{"formula": "Zn4SeS3", "sg": "P-43m", "case": "bromine-for-selenium substitution (Br_Se), ordered alloy", "xc": "r²SCAN", "Bader charge of the Br atom in charge state +1 [e]": -0.56}